| Formula | Symmetry | Case | Theory | Result |
|---|---|---|---|---|
| hexagonal InMn | No. 191 | +2% [11-20] uniaxial strain, lateral dimensions fixed | r2SCAN meta-GGA | average nearest-neighbor distance 2.832 Å; minimum first-shell distance around In 2.818 Å; maximum first-shell In–neighbour separation r_max 3.272 Å |
| Ti3Si | I4/mmm | on the lattice of Ti3Ge | r2SCAN meta-GGA | average nearest-neighbor distance 2.738 Å; avg. NN distance at the Si site (12 neighbors) 2.838 Å |
| tetragonal Cu2Ta3 | No. 139 | using the V3Cu2 cell parameters | r2SCAN meta-GGA | average nearest-neighbor distance 2.480 Å; avg. NN distance at the Ta site (14 neighbors) 2.744 Å |
| InGa3As2Sb2 | R3m | on the lattice of InAl3As2Sb2 | r2SCAN meta-GGA | average nearest-neighbor distance 2.547 Å; avg. NN distance at the Ga site (4 neighbors) 2.591 Å |
| TiSiC2 | P-4m2 | +2.4% uniaxial strain along [100], other dimensions held | r2SCAN meta-GGA | average nearest-neighbor distance 1.953 Å; minimum first-shell distance around C 1.916 Å; maximum first-shell C–neighbour separation r_max 2.049 Å |
| MgZn3S2Se2 | P3m1 | on the lattice of CdZn3S2Se2 | r2SCAN meta-GGA | average nearest-neighbor distance 2.410 Å; avg. NN distance at the Mg site (4 neighbors) 2.491 Å |
| orthorhombic Ru2MoW3 | No. 65 | using the Nb3MoRu2 cell parameters | r2SCAN meta-GGA | average nearest-neighbor distance 2.689 Å; average W-site bond length (first coordination sphere) 2.830 Å |
| tetragonal CoTi2 | No. 140 | using the Zr2Co cell parameters | r2SCAN meta-GGA | average nearest-neighbor distance 2.687 Å; avg. NN distance at the Ti site (15 neighbors) 3.174 Å |